Ag<sub>2</sub>LaZn<sub>4</sub> (I4/mmm, #139) by LDA+SOC -> density of states within about 0.2 eV of the Fermi energy 0.291 states/eV per atom
O<sub>5</sub>Pd<sub>2</sub>Y<sub>2</sub> (P4<sub>2</sub>/m, #84) by GGA-PBEsol -> Debye characteristic temperature from elastic data 390.0 K
IrNiRhZr (Pmmm, #47) by GGA-PBEsol -> B<sub>0</sub> 240 GPa
CsCuK<sub>4</sub>O<sub>2</sub>Se (P4/mmm, #123) by HISS -> calculated lowest direct bandgap 3.132 eV
wolframite-type O<sub>4</sub>ScTa by HSE06 -> calculated band-gap energy 5.83 eV
NiTa<sub>3</sub> (Pm-3n, #223) by GGA-PBEsol -> isotropic Poisson ratio (VRH) 0.296, longitudinal sound speed in the polycrystalline material 4.768 km/s, shear sound speed (polycrystalline) 2.564 km/s, Debye characteristic temperature from elastic data 338.4 K
K2SrGeCl6 (R3) by r²SCAN (remark: doubtful: two programs disagree under PBEsol) -> unit-cell edge length c 18.71 angstrom
Ag<sub>2</sub>Au<sub>3</sub>In (P-6m2, #187), +2.25% shear strain between [11-20] and [0001] by HSE06 -> density of states within about 0.2 eV of the Fermi energy 0.223 states/eV per atom, E<sub>strained</sub> − E<sub>unstrained</sub> 0.482 meV atom⁻¹, tangential stress 0.445 GPa
Ba4GeP (P4/mmm) by r²SCAN -> density of states within about 0.2 eV of the Fermi energy 0.629 states/eV per atom, isotropically averaged Drude plasma energy 1.990 eV, intraband plasma energy for polarisation parallel to the basal plane 2.009 eV, bare c-axis plasma frequency ω<sub>p</sub>,c 1.952 eV, direction-averaged ρλ 38.19 10⁻¹⁶ Ω m², in-plane ρ<sub>0</sub> × λ (⊥ c) 37.13 10⁻¹⁶ Ω m²
YMnPb (P63/mmc) by r²SCAN -> magnetic moment 1.30 μB per atom
BaAgCl6 (R-3m) by PET-MAD-S 1.6 (machine-learned potential) -> lowest optical phonon frequency at Γ (imaginary shown as negative) 43.37 1/cm
InS<sub>3</sub>Sn (P-31m, #162) by LDA -> lowest optical phonon frequency at Γ (imaginary shown as negative) 52.31 1/cm
InOY<sub>2</sub> (R-3m, #166) by LAK -> formation enthalpy -1.74 eV/atom
Ag2HgGeS2Te2 (Fmm2) by PET-OMAD-S (machine-learned potential) -> formation enthalpy -0.11 eV/atom
B4P2AsSb (R3m) by vdW-DF2 -> harmonic average of the effective mass of holes over crystal directions 0.320 m₀
Cu<sub>6</sub>Ti<sub>2</sub>W (P6/mmm, #191) by r²SCAN -> V/N 12.9 Å3/atom
LaRuBiO6 (P312) by GGA-PBEsol -> magnetic moment 0.22 μB per atom
SrCaAuAs (F-43m) by evGW0@r2SCAN -> calculated band-gap energy 0.82 eV
NbRu2Al (Fm-3m), +1.6% uniaxial strain along [001], other dimensions held by PBEsol+DMFT -> maximum PM-phase persistent d-shell moment 0.045 μB, largest instantaneous d-shell magnetic moment 1.650 μB
double perovskite Ba<sub>2</sub>NbO<sub>6</sub>Sc, at 16 GPa by GGA-PBEsol (remark: without LO-TO splitting) -> maximum zone-center phonon frequency (no LO-TO splitting) 890 1/cm
FeMn<sub>4</sub> (I4/m, #87), at 4 GPa by r2SCAN+SOC -> density of states within about 0.4 eV of the Fermi energy 0.869 states/eV per atom, largest single-site spin moment (m<sub>max</sub>) 2.342 μB, magnitude of the largest atomic orbital magnetic moment 0.032 μB
KSnAs (P3m1) by HSE06 -> CBM effective mass 0.10 m₀
Co<sub>2</sub>RhSn (P4/mmm, #123) by r²SCAN (remark: without LO-TO splitting) -> maximum zone-center phonon frequency (no LO-TO splitting) 231 1/cm
Ag<sub>2</sub>Au<sub>2</sub>Mg<sub>2</sub>ScZr (P-4m2, #115) by GGA-PBEsol -> density of states within about 0.2 eV of the Fermi energy 0.582 states/eV per atom, Hill shear modulus 34.33 GPa, VRH-averaged elastic modulus E 92.88 GPa, elastic constant C<sub>11</sub> 171.4 GPa, elastic constant C<sub>12</sub> 49.83 GPa, elastic constant C<sub>13</sub> 92.45 GPa